Calculated properties

crystal	case	theory	remark	result
InGaZnO4 in the amorphous state	In atom (bonded to 4 O and 1 H; to 5 O without the defect; 1.96 Å from the defect) at interstitial H (charge -1; as H on metal; nearest metals Zn at 1.6 Å, In at 2.0 Å, Zn at 2.5 Å, Zn at 2.5 Å and Ga at 3.0 Å)	HSE06 on r2SCAN geometries	such values missed their lab check, which had only other elements; a learned potential made the glass; usually not the lowest form at this charge	¹¹⁵In NMR quadrupolar coupling parameter C_Q 272 MHz
a-InGaZnO (In:Ga:Zn = 4:1:1)	In atom (bonded to 5 O; 2.59 Å from the defect) at interstitial H (charge +1; as a hydroxyl; nearest metals In at 2.6 Å, In at 2.6 Å, In at 2.7 Å, In at 3.2 Å and In at 3.5 Å)	HSE06 on r2SCAN geometries	such values missed their lab check, which had only other elements; a learned potential made the glass; the structure isn't a minimum in HSE06	¹¹⁵In NMR quadrupolar coupling parameter C_Q 279 MHz
a-InGaZnO (In:Ga:Zn = 2:1:1)	In atom (with a share of the trapped electrons; neighbours O at 2.10, 2.15, 2.15 and 2.18 Å; nearest metal In at 2.91 Å; 1.9 Å from the defect) at an O vacancy (charge 0; the missing O was bonded to 4 In; nearest metals In at 1.9 Å, In at 2.2 Å, In at 2.6 Å, In at 2.7 Å and Zn at 3.2 Å)	DFT-r2SCAN	such values missed their lab check, which had only other elements; a learned potential made the glass	¹¹⁵In NMR quadrupolar coupling parameter C_Q -193 MHz; EFG asymmetry parameter η 0.32
amorphous In-Ga-Zn oxide (In:Ga:Zn = 3:1:1)	In atom (bonded to 4 O and 1 H; to 5 O without the defect; 2.14 Å from the defect) at interstitial H (charge -1; as H on metal; nearest metals In at 1.7 Å, In at 2.1 Å, In at 3.1 Å, In at 3.5 Å and Ga at 4.0 Å)	LAK on r2SCAN geometries	such values missed their lab check, which had only other elements; a learned potential made the glass; usually not the lowest form at this charge; includes a lasting rearrangement of the glass	¹¹⁵In NMR quadrupolar coupling parameter C_Q 210 MHz
a-InGaZnO (In:Ga:Zn = 1:1:4)	In atom (bonded to 5 O at 2.10 to 2.27 Å), melt-quench model no. 3, without defects	LAK on r2SCAN geometries	such values missed their lab check, which had only other elements; a learned potential made the glass	¹¹⁵In NMR quadrupolar coupling parameter C_Q -104 MHz
a-InGaZnO (In:Ga:Zn = 3:1:2)	In atom (bonded to 5 O; to 6 O without the defect; 2.37 Å from the defect) at an O vacancy (charge 0; the missing O was bonded to 3 In and 1 Zn; nearest metals Zn at 1.5 Å, In at 2.0 Å, In at 2.4 Å, In at 2.7 Å and In at 3.4 Å)	DFT-r2SCAN	such values missed their lab check, which had only other elements; a learned potential made the glass; includes a lasting rearrangement of the glass	¹¹⁵In NMR quadrupolar coupling parameter C_Q 342 MHz; EFG asymmetry parameter η 0.27
amorphous In-Ga-Zn oxide (In:Ga:Zn = 1:2:1)	In atom (bonded to 5 O; 3.95 Å from the defect) at an O vacancy holding one H (charge +1; as H on metal; the missing O was bonded to 1 In, 2 Ga and 1 Zn; nearest metals Ga at 1.8 Å, In at 2.0 Å, Ga at 2.5 Å, Zn at 2.6 Å and Ga at 3.7 Å)	LAK on r2SCAN geometries	such values missed their lab check, which had only other elements; a learned potential made the glass	¹¹⁵In NMR quadrupolar coupling parameter C_Q 285 MHz
amorphous In-Ga-Zn oxide (In:Ga:Zn = 10:1:1)	In atom (neighbours O at 2.00, 2.06, 2.11 and 2.23 Å; nearest metal In at 3.28 Å; 2.29 Å from the defect) at an O vacancy (charge +2; the missing O was bonded to 4 In; nearest metals In at 2.1 Å, In at 2.3 Å, In at 2.7 Å, In at 2.9 Å and In at 3.2 Å)	LAK on r2SCAN geometries	such values missed their lab check, which had only other elements; a learned potential made the glass	¹¹⁵In NMR quadrupolar coupling parameter C_Q -400 MHz; EFG asymmetry parameter η 0.40
amorphous In-Ga-Zn oxide (In:Ga:Zn = 2:2:1)	In atom (bonded to 5 O; 2.75 Å from the defect) at interstitial H (charge +1; as a hydroxyl; nearest metals Ga at 2.3 Å, Ga at 2.4 Å, Ga at 2.6 Å, Zn at 2.7 Å and In at 2.7 Å)	HSE06 on r2SCAN geometries	such values missed their lab check, which had only other elements; a learned potential made the glass; the sign means little, as η is near 1	¹¹⁵In NMR quadrupolar coupling parameter C_Q -121 MHz
In2O3 in the amorphous state	In atom (bonded to 5 O; 3.76 Å from the defect) at an O vacancy holding two H (charge 0; as two H on metals; the missing O was bonded to 4 In; nearest metals In at 2.0 Å, In at 2.1 Å, In at 2.9 Å, In at 3.2 Å and In at 3.6 Å)	DFT-r2SCAN	such values missed their lab check, which had only other elements; a learned potential made the glass; the structure isn't a minimum in HSE06	¹¹⁵In NMR quadrupolar coupling parameter C_Q 232 MHz; EFG asymmetry parameter η 0.56
a-InGaZnO (In:Ga:Zn = 4:2:3)	In atom (bonded to 5 O and 1 H; to 5 O without the defect; 1.95 Å from the defect) at interstitial H (charge -1; as H on metal; nearest metals Zn at 1.7 Å, In at 2.0 Å, Ga at 2.5 Å, Zn at 3.0 Å and In at 3.1 Å)	LAK on r2SCAN geometries	such values missed their lab check, which had only other elements; a learned potential made the glass; usually not the lowest form at this charge; includes a lasting rearrangement of the glass	¹¹⁵In NMR quadrupolar coupling parameter C_Q 277 MHz
amorphous ternary oxide containing indium and zinc in a mole ratio of 2 to 1	In atom (bonded to 4 O; to 5 O without the defect; 2.44 Å from the defect) at an O vacancy (charge +2; the missing O was bonded to 3 In and 1 Zn; nearest metals Zn at 1.9 Å, In at 2.1 Å, In at 2.4 Å, In at 2.9 Å and In at 3.3 Å)	DFT-r2SCAN	such values missed their lab check, which had only other elements; a learned potential made the glass; includes a lasting rearrangement of the glass	¹¹⁵In NMR quadrupolar coupling parameter C_Q -248 MHz; EFG asymmetry parameter η 0.50